1. Ti2NbCo9 (space group Cmmm): DFT-PBEsol volume per atom 11 Å³ per atom
2. FeCuCdAl (space group P4mm), at a pressure of 8 GPa: DFT-PBE volume per atom 14 Å³ per atom
3. Ge3C (space group P-4m2), +2.4% biaxial strain in the (110) plane: GFN1-xTB (tight binding) volume per atom 19 Å³ per atom
4. Pb3ZrNb2O9 (space group P4/mmm): DFT-PBEsol volume per atom 14 Å³ per atom
5. ordered W0.5Mo0.5S1.5Se0.5 (space group P3m1), uniaxial strain ∥ [0001]: -1.2%: PBE+D3(BJ) volume per atom 18 Å³ per atom
6. ordered Al2Te0.5Se0.5P (space group Fmm2), at a pressure of 3 GPa: DFT-PBEsol volume per atom 19 Å³ per atom
7. ordered Ge0.75Si0.25O2 (space group Cmmm): DFT-PBE volume per atom 9 Å³ per atom
8. ordered MgS0.75Te0.25 (space group Pm), uniaxial strain ∥ [010]: +1.5%: DFT-PBEsol volume per atom 25 Å³ per atom
9. niobium phosphide (space group I41md), +1% isotropic strain within the (001) plane: MACE-MPA-0 (machine-learned potential) volume per atom 16 Å³ per atom
10. Ba2AgAuBi2 (space group P-6m2), uniaxial strain ∥ [0001]: -2%: DFT (LDA) volume per atom 30 Å³ per atom
11. ordered InTe0.25Se0.25S0.5 (space group P3m1): rVV10 volume per atom 30 Å³ per atom
12. TiVO4 (space group I-4m2), -2% biaxial strain in the (110) plane: SevenNet-l3i5 (machine-learned potential) volume per atom 11 Å³ per atom